{"compound": "BiSbS2I2", "space_group": "Pmn21", "system": "+1.5% strain applied along the [100] axis", "method": "SevenNet-0+D3(BJ) (machine-learned potential)", "lowest optical phonon at the zone centre (negative if imaginary) [cm⁻¹]": 25.71}
{"compound": "GaP", "system": "-2% strain applied along the [110] axis", "method": "DFT-LDA", "lowest optical phonon at the zone centre (negative if imaginary) [cm⁻¹]": 369.8}
{"compound": "CoAgZn2", "space_group": "P4/mmm", "system": "-0.5% biaxial strain in the (001) plane", "method": "DFT (PBE)", "lowest optical phonon at the zone centre (negative if imaginary) [cm⁻¹]": 89.00}
{"compound": "In2GaSb3", "space_group": "Imm2", "method": "DFT (PBEsol)", "lowest optical phonon at the zone centre (negative if imaginary) [cm⁻¹]": 39.35}
{"compound": "CdHg4S5", "space_group": "I-4m2", "method": "Stillinger-Weber (force field)", "lowest optical phonon at the zone centre (negative if imaginary) [cm⁻¹]": 45.21}
{"compound": "β-quartz SiO2", "method": "DFT (PBE)", "lowest optical phonon at the zone centre (negative if imaginary) [cm⁻¹]": -55.24, "mean electronic relative permittivity": 2.354, "experiment": "SiO2 (amorphous): electronic permittivity = 2.13"}
{"compound": "CsK3Cl4", "space_group": "Pm-3m", "system": "-0.8% biaxial strain parallel to (001)", "method": "DFT (PBE)", "lowest optical phonon at the zone centre (negative if imaginary) [cm⁻¹]": 32.28}
{"compound": "In2TeS", "space_group": "Ima2", "method": "PET-MAD-S 1.6 (machine-learned potential)", "lowest optical phonon at the zone centre (negative if imaginary) [cm⁻¹]": -36.60}